BiAgSr (P6_3mc); r2SCAN (remark: doubtful: the gap is so narrow that the bands may be crossed or inverted); calculated band gap 0.12 eV